{"formula": "TiAl3-type Ga3Ta", "xc": "PET-OMAD-S (machine-learned potential)", "elastic constant C44 [GPa]": 58.14, "νH": 0.312, "longitudinal sound velocity vl (polycrystalline) [km/s]": 4.454, "transverse elastic wave velocity in the polycrystal [km/s]": 2.330, "elastic Debye temperature θD [K]": 311.9}
{"formula": "tetragonal W2Ti", "sg": "I4/mmm", "xc": "PET-OMAD-S (machine-learned potential)", "V/N [Å³ per atom]": 15.7}
{"formula": "tetragonal Al2GaP2As", "sg": "I-4m2", "xc": "LDA", "transverse elastic wave velocity in the polycrystal [km/s]": 3.689, "elastic Debye temperature θD [K]": 445.7}
{"formula": "γ-CuI", "xc": "GFN1-xTB (tight binding)", "hole effective mass (harmonic mean over directions) [m0]": 0.826, "measured": "hole mass 1.4 m_e (from emission band temperature shift, exciton-electron collision emission)"}